First-principles data

## ScBiAl<sub>2</sub>O<sub>6</sub> [R3, no. 146]
HSEsol results
remark: doubtful: it includes the strain energy of another functional's geometry
mixing energy relative to BiAlO<sub>3</sub> and ScAlO<sub>3</sub> in the R3c structure: 43.86 meV atom⁻¹